{"formula": "underdense amorphous InGaZnO4 of density 5.53 g/cm³", "case": "O atom (bonded to 1 In, 1 Ga and 1 Zn at 1.81 to 2.07 Å), defect-free, melt-quenched sample 2", "xc": "HSE06 on r²SCAN geometries", "remark": "such values missed their lab check; a learned potential made the glass", "¹⁷O quadrupolar coupling constant C_Q [MHz]": 5.09}